Calculated properties

- solid Y(hmds)(C5Me5)2, hypothetical P-3 molecular crystal with 6 formula units in the primitive cell, packing taken from the La analog: PBE0-D4//rev-vdW-DF2 (remark: the same calculation in rev-vdW-DF2 missed its lab check on differences between like compounds) static sublimation energy without vibrational contributions 119.5 kJ mol⁻¹, sublimation enthalpy at 298 K, estimated as the static lattice energy magnitude minus 2RT 114.5 kJ mol⁻¹, DFT-D4 dispersion term in the electronic sublimation energy 147.2 kJ mol⁻¹
- the sublimation 1/2 Mg2(tBu)4(s) → MgC8H18(g), molecular crystal, space group P21/c, 4 formula units per primitive cell: rev-vdW-DF2 (remark: this method missed its lab check on differences between like compounds; this functional's sublimation energies depend on the pseudopotentials) static sublimation energy without vibrational contributions 113.2 kJ mol⁻¹, sublimation enthalpy at 298 K, estimated as the static lattice energy magnitude minus 2RT 108.2 kJ mol⁻¹
- solid Dy(C11H24N3)(C5H5)2 (C11H24N3 has SMILES CC(C)[N-]C(=NC(C)(C)C)NC(C)C), molecular solid, SG Pbca, 8 f.u./cell: PBE0-D4//rev-vdW-DF2 (remark: the same calculation in rev-vdW-DF2 missed its lab check on differences between like compounds) static sublimation energy without vibrational contributions 116.2 kJ mol⁻¹, sublimation enthalpy at 298 K, estimated as the static lattice energy magnitude minus 2RT 111.3 kJ mol⁻¹, DFT-D4 dispersion term in the electronic sublimation energy 126.2 kJ mol⁻¹
- solid Co(tmeda)(C4H14NSi2)2 (C4H14NSi2 has SMILES C[SiH](C)[N-][SiH](C)C), P21/c phase, molecular solid, 4 formula units in each primitive cell: rev-vdW-DF2 (remark: this method missed its lab check on differences between like compounds; this functional's sublimation energies depend on the pseudopotentials) static sublimation energy without vibrational contributions 141.2 kJ mol⁻¹, sublimation enthalpy at 298 K, estimated as the static lattice energy magnitude minus 2RT 136.3 kJ mol⁻¹, E_coh (relative to isolated molecules at the in-crystal geometry) 145.1 kJ mol⁻¹, monomer relaxation energy E(optimized) − E(crystal geometry) -3.9 kJ mol⁻¹
- sublimation In2(C4H11OSi)2(CH2SiMe3)4(s) → In2(C4H11OSi)2(CH2SiMe3)4(g) (C4H11OSi has SMILES C[Si](C)(C)C[O-], CH2SiMe3 has SMILES C[Si](C)(C)[CH2-]), hypothetical P-1 molecular crystal with 2 formula units in the primitive cell, packing taken from the Ga analog: r²SCAN+rVV10//rev-vdW-DF2 (remark: the same calculation in rev-vdW-DF2 missed its lab check on differences between like compounds) static sublimation energy without vibrational contributions 163.2 kJ mol⁻¹, heat of sublimation at 298 K 159.5 kJ mol⁻¹
- solid Pb(C12H28NP2Te2)2 (C12H28NP2Te2 has SMILES CC(C)P(=[Te])(N=P([Te-])(C(C)C)C(C)C)C(C)C), C2/c phase, molecular solid, 4 formula units in each primitive cell: r²SCAN+rVV10//rev-vdW-DF2 (remark: the same calculation in rev-vdW-DF2 missed its lab check on differences between like compounds) static sublimation energy without vibrational contributions 233.0 kJ mol⁻¹, sublimation enthalpy at 298 K, estimated as the static lattice energy magnitude minus 2RT 228.1 kJ mol⁻¹